r2SCAN+rVV10 gives Tl2CaHfS4 (space group No. 15) a magnetic moment per atom of 0.00 μB per atom.